Calculations on YSb4Te7 (P-3m1) with r2SCAN+rVV10 yield a mean density of states in a window of roughly ±0.4 eV centred on E_F of 0.387 states/eV per atom.
With PBEsol, we obtain for B substituting for Si in TiOsRuSi (F-43m) (1 in 8) a mean density of states in a window of roughly ±0.4 eV centred on E_F of 0.219 states/eV per atom.
Calculations on Rh substituting for Sn in α-Sn (Fd-3m) (1 in 32) with r2SCAN+D3(BJ) yield a mean density of states in a window of roughly ±0.4 eV centred on E_F of 0.216 states/eV per atom.
With MS-B86bl, we obtain for the Y-Sc-Ir compound YScIr (Pnma) a mean density of states in a window of roughly ±0.4 eV centred on E_F of 0.865 states/eV per atom.
Calculations on Br substituting for Se in Sc2SeS (P63/mmc) (1 in 8) with rev-vdW-DF2 yield a mean density of states in a window of roughly ±0.4 eV centred on E_F of 0.441 states/eV per atom.
With r2SCAN, we obtain for Hf3Zr4CN6 (P1) a mean density of states in a window of roughly ±0.4 eV centred on E_F of 0.286 states/eV per atom.
With HSE12, we obtain for a bismuth-for-niobium substitution (site 1 of 3) in V2Nb3CN4 (P3m1) (substituted fraction x = 1/12) (remark: doubtful: the cells may differ in a second way, such as a distortion that only some of them made, so their differences needn't come from the stated change) a mean density of states in a window of roughly ±0.4 eV centred on E_F of 0.172 states/eV per atom.
With MS-PBEl, we obtain for a tungsten-for-titanium substitution (site 1 of 2) in D024 Pt3Ti (P6_3/mmc) (substituted fraction x = 1/8) a mean density of states in a window of roughly ±0.4 eV centred on E_F of 0.554 states/eV per atom.